{"compound": "non-crystalline InGaZnO₄ carrying 6.9 OH per nm² of surface", "system": "surface Zn atom (bonded to 4 O; 1.9 Å below the adsorbate-free surface's top heavy atom) beside reacted TaCl5 (split into Cl4Ta (on In and O) and Cl (on Ga)), coverage 0.86 per nm²", "method": "PBEsol ΔSCF on r2SCAN+rVV10 geometries", "remark": "its lab check passed, but had no case like this; one small patch, and a learned potential made the glass; the surface is metastable, as it has a lower form; other products may be lower", "ΔBE(Zn 2p3/2) vs. the substrate peak [eV]": 0.31}
{"compound": "Zn-Nb co-doped h-BN-like GaN (4.17% Zn, 2.08% Nb of cation sites), constrained to be planar", "system": "stress-free, one quasi-random Ga45Zn2NbN48 cell", "method": "LDA", "remark": "not checked against measurements", "total energy difference with respect to the wurtzite phase [meV per formula unit]": 437.2}
{"compound": "ZrO₂ (polar orthorhombic, Pca2_1) co-doped with La on 3.12% and Ga on 3.12% of cation sites, with charge-compensating vacancies on 1.56% of the O sublattice", "system": "stress-free, one quasi-random Zr30LaGaO63 cell, single domain, axis 1 the long one and 3 along the polarization as counted from fluorite", "method": "LDA", "remark": "not checked against measurements", "elastic stiffness constant C11 [GPa]": 363, "elastic stiffness constant C22 [GPa]": 342, "elastic stiffness constant C33 [GPa]": 329, "elastic stiffness constant C23 [GPa]": 109, "elastic stiffness constant C13 [GPa]": 111, "elastic stiffness constant C12 [GPa]": 146}
{"compound": "Pbcn Hf₀.₅Zr₀.₅O₂ (010) slab in vacuum (4 cation layers)", "system": "indexed on a 4.9 × 5.7 × 5.2 Å cell, Hf and Zr in alternate planes, bare", "method": "r2SCAN+rVV10", "remark": "not checked against measurements; the k-mesh can miss a band edge", "electron affinity (EA) from the bulk conduction band minimum, higher-vacuum-level face [eV]": 2.78, "depth of the bulk conduction band minimum below vacuum on the lower-vacuum-level side [eV]": 2.62}
{"compound": "a free-standing (101) film of 8 cation layers cut from polar orthorhombic (Pca21) HfO2", "system": "polar axis c, with 1 × (OH⁻ added on the positive face and H⁺ added on the negative face) per 36 Å² cell", "method": "one-shot HSE06 on r2SCAN+rVV10 orbitals and geometries", "remark": "not checked against measurements; sensitive to the arrangement of H; the k-mesh can miss a band edge", "ionization potential of the positively poled surface [eV]": 7.02, "E_vac − E_VBM at the negative polar surface [eV]": 6.82, "E_vac − E_CBM at the positive polar face [eV]": 1.58, "EA of the negatively polarized surface [eV]": 1.38, "calculated band-gap energy (counting any surface states) [eV]": 5.4}
{"compound": "GdAlO₃ with the perovskite structure", "system": "stress-free, space group Pnma, pseudocubic axes a ≤ b ≤ c", "method": "GGA-PBEsol", "remark": "the same calculation in PBEsol on the r2SCAN+rVV10 structure missed its lab check", "ε∞ along a": 4.20, "ion-clamped dielectric constant along b": 4.33, "optical permittivity ε∞ along c": 4.33}
{"compound": "Hf in place of one Ir atom 3.8 Å below the Ir(100) surface", "method": "RPBE on rescaled rev-vdW-DF2 geometries", "remark": "the same calculation in rev-vdW-DF2 missed its lab check on pure metals; the real surface reconstructs, unlike this one", "reaction energy ΔE for host + Hf(s) → Hf-substituted host + Ir(s) [eV]": -2.13}
{"compound": "cuprostibite (Cu₂Sb)", "system": "averaged over orientations, single crystal with fully diffuse surfaces", "method": "PBEsol + a Boltzmann size-effect model", "remark": "not checked against measurements; its bulk resistivity comes from a calculation that missed its lab check", "square-wire resistivity at 295 K and 5 nm linewidth [uOhm cm]": 30.7, "square-wire resistivity at 295 K and 10 nm linewidth [uOhm cm]": 19.8, "square-wire resistivity at 295 K and 20 nm linewidth [uOhm cm]": 14.2, "square-wire resistivity at 295 K and 50 nm linewidth [uOhm cm]": 10.9}
{"compound": "polycrystalline fcc Cu interconnect line with 1 nm of nonconducting liner", "system": "trench twice as deep as wide, 295 K, diffuse walls, grain length a third of the conductor's width", "method": "LAK + a Boltzmann-Landauer line model", "remark": "not checked against measurements; some of the line model's inputs missed their lab checks; the grain boundaries' resistance may not be converged; the grain boundaries' resistance may depend on the cell", "interconnect line resistance per unit length, trench width 12 nm [Ω/μm]": 538}
{"compound": "bare Ge(100), with buckled dimers (p(2×2))", "system": "Si atom (in ClH2Si; bonded to 2 H and Cl, and to Ge of the surface) of reacted SiH2Cl2 (split into ClH2Si (on Ge) and Cl (on Ge)), coverage 0.78 per nm²", "method": "r2SCAN ΔSCF on r2SCAN+rVV10 geometries", "remark": "its lab check passed, but had no case like this; other products may be lower", "Si 2p3/2 BE (vs. E_vac of the adsorbate-free surface, one-point calibration to experiment) [eV]": 105.74}
{"compound": "amorphous In-Zn oxide (In:Zn = 1:3)", "system": "O atom (bonded to 1 In and 3 Zn at 1.94 to 2.11 Å), defect-free, quenched sample 1", "method": "r2SCAN with semicore states", "remark": "such values missed their lab check; a learned potential made the glass", "C_Q (e²qQ/h) of ¹⁷O [MHz]": 4.30}
{"compound": "gas-phase reaction Sn(SiH₃)⁻ → Sn + SiH₃⁻", "method": "ωB97M-V//ωB97X-D3(BJ)", "remark": "not checked against measurements; an atom's spin-orbit lowering may be too small", "ΔE of dissociation at 0 K [eV]": 2.23}
{"compound": "non-crystalline Al₂O₃ with 7.2 surface OH groups per square nanometer", "system": "reaction C3H9OSi* + H* → C3H10OSi at a full inhibitor layer of chlorotrimethylsilane (bound by SiMe3Cl + H* → SiC3H9* + HCl; 2.7 per nm²), 1.11 nm² cell", "method": "optB88-vdW//r2SCAN+rVV10", "remark": "r2SCAN+rVV10 missed its lab check on layers' densities and losses; one patch of a glass that a learned potential made; the slab has a lower form", "activation energy (E_act) [eV]": 0.39, "reaction energy with products adsorbed [eV]": 0.24, "reaction energy ΔE, products fully separated [eV]": 1.38, "desorption energy of the gaseous by-product [eV]": 1.14}
{"compound": "H-terminated Si(100)-(2×1) (one H per dimer atom)", "system": "band of the bend of SiH bonded to three Si (6 modes per cell) at the reacting site before the step Si-H* + Si(nPr)Cl3 → Si-Si(nPr)Cl2* + HCl, 1.2 nm² cell", "method": "r2SCAN+rVV10", "remark": "not checked against measurements; this method's intensities are noisy on Si and Ge, and weak ones by twofold or more", "per-cell infrared absorption intensity for light polarized normal to the surface [km/mol]": 0.5}
{"compound": "gas-phase reaction HfCpCl3 + cyclo[OSiH2OSiH2OSiH2OSiH2] → Hf(OSiH2OSiH2OSiH2OSiH2(cyclo[CHCHCHCHCH]))Cl3", "system": "second reactant: a molecular model of a siloxane ring of four Si; surface modeled: silica", "method": "ωB97M-V//ωB97X-D3(BJ)", "remark": "not checked against measurements; the new group bends back onto the metal, which a surface may not allow", "molar reaction enthalpy ΔrH at T = 298 K [kJ/mol]": 52.6, "reaction Gibbs free energy (T = 100 °C, p = 1 bar) [kJ/mol]": 124.0, "reaction Gibbs free energy (T = 200 °C, p = 1 bar) [kJ/mol]": 143.9, "reaction Gibbs free energy (T = 300 °C, p = 1 bar) [kJ/mol]": 163.6, "reaction Gibbs free energy (T = 400 °C, p = 1 bar) [kJ/mol]": 183.3}
{"compound": "Si dangling bond back-bonded to two Si and one O near the HfO₂/Si(001) interface", "system": "0.6 Å into the Si from interface 2, the lower (001) face of Si against HfO2, total charge 0, reaction: Si-H → bare Si + H in a nearby bond", "method": "r2SCAN + harmonic transition-state theory", "remark": "one path at one site in one model; only H's modes are counted; no tunnelling; the same calculation in HSE06 missed its lab check", "deuterium kinetic isotope effect (kH/kD) on the forward rate constant at 125 °C": 1.8, "deuterium kinetic isotope effect (kH/kD) on the forward rate constant at 400 °C": 1.6, "kinetic isotope effect on the reverse rate constant, kH/kD, at 125 °C": 1.7, "kinetic isotope effect on the reverse rate constant, kH/kD, at 400 °C": 1.5}
{"compound": "gaseous Bi(CF3)Cl2", "method": "PBE0-D3(BJ)", "total dipole moment [D]": 3.65, "energy of the highest-lying occupied molecular orbital [eV]": -8.31, "calculated E_gap (HOMO-LUMO) [eV]": 5.89, "E_ZPE [kJ/mol]": 40.7, "S°(298 K) [J/(mol K)]": 411, "ω of the strongest IR band (harmonic) [cm^-1]": 1115}
{"compound": "V_O + 2 H near the a-SiO₂/a-InGaZnO₄ interface", "system": "1.3 Å into the amorphous InGaZnO4 from interface 1", "method": "HISS", "remark": "one site in one model; a lower structure may be missing; the passivant doesn't stay bonded at the defect; includes a wider rearrangement of the stack; an unsure charge correction; not checked against measurements", "reaction energy of passivation with H₂ as the atomic reservoir, EF at midgap of amorphous InGaZnO₄ (negative if exothermic) [eV]": -3.63}
{"compound": "glassy AlF₃", "system": "ligand transfer F* + SiCl4 → Cl* + SiFCl3, which hands Cl to a top Al atom (originally bonded to 5 F), 1.39 nm² cell", "method": "r2SCAN+rVV10", "remark": "one site of one small amorphous model", "r(Cl-Al) at the TS, bond formed [Å]": 2.28, "r(Si-F) at the TS, bond formed [Å]": 1.79, "r(Si-Cl) at the TS, bond broken [Å]": 2.37, "r(F-Al) at the TS, bond broken [Å]": 1.86, "lower bound on the barrier's imaginary frequency along the reaction coordinate at the transition state [cm^-1]": 50}
{"compound": "N on O's site in free-standing monolayer BiOCl", "method": "dielectric-dependent range-separated hybrid r2SCAN", "remark": "one charge is never the lowest in HSE06 (negative U); such values missed their lab check", "transition level ε(+2/+1) measured from the VBM [eV]": 1.95, "transition level ε(+2/+1) measured down from the CBM [eV]": 2.99, "position of the +2/+1 defect transition level relative to E_vac [eV]": -6.86, "transition level ε(+1/0) measured from the VBM [eV]": 1.41, "transition level ε(+1/0) measured down from the CBM [eV]": 3.52, "position of the +1/0 defect transition level relative to E_vac [eV]": -7.39}
{"compound": "EtOH adsorbed on GaN(0001), with OH on three in four of the top Ga atoms and H2O on the rest", "system": "coverage 0.95 per nm², intact", "method": "r2SCAN+rVV10", "remark": "the slab has an unscreened polarization field; the surface is metastable, as it has a lower form", "sum of the net atomic Bader charges over the adsorbate [e]": 0.04, "E_vac(after adsorption) − E_vac(before adsorption) [eV]": -0.24}
{"compound": "reaction TiBr4* + SiH3* → TiBr3* + SiH3Br* on Si-terminated C49-TiSi2(021) (axes a < c < b)", "method": "harmonic transition-state theory on RPBE//rev-vdW-DF2", "remark": "the barrier may be too low, as DFT didn't follow the whole path; a lower minimum lies just before the saddle; DFT didn't follow the whole path", "log10 k_fwd (s⁻¹ per site, unit coverages) at 200 °C": 0.4, "log10 k_fwd (s⁻¹ per site, unit coverages) at 300 °C": 2.5, "log10 k_fwd (s⁻¹ per site, unit coverages) at 400 °C": 3.9}
{"compound": "isolated system of one neutral hydrogen atom and one neutral silver atom", "system": "lowest electronic state found, relative to the separate atoms", "method": "scalar-relativistic CCSD(T)", "remark": "not checked against measurements", "V(r = 0.25 Å) [eV]": 615.8, "V(r = 0.3 Å) [eV]": 420.2, "V(r = 0.35 Å) [eV]": 292.5, "V(r = 0.4 Å) [eV]": 205.9, "V(r = 0.45 Å) [eV]": 146.5, "V(r = 0.5 Å) [eV]": 105.4}
{"compound": "CH₃NHCH(ads) → CH₃NHC(ads) + H(ads) on the Co(0001) surface", "method": "rev-vdW-DF2", "remark": "not checked against measurements", "energy of reaction with all species adsorbed separately [eV]": -0.59}